Simulation summary

CuAu-I Ga0.5Al0.5As (+2% biaxial (001) strain at constant perpendicular cell length) was studied in HSE06@PBE, where its calculated band gap equals 1.20 eV.